Compound  Method  Remark  Adatom binding energy relative to the free atom (negative = bound) [eV]
lone Bi ad-atom directly on AlN(10-10), with no layer in between  DFT-PBEsol  the same calculation in r2SCAN+rVV10 missed its lab check on metal adatoms  -2.199